YCo2P2 (I4/mmm), -0.8% biaxial strain in the (100) plane
functional: PBEsol+DMFT
largest lasting moment of a d shell in the paramagnet: 0.359 μB
largest instantaneous moment of a d shell: 1.378 μB
mass enhancement of the quasiparticles: 1.664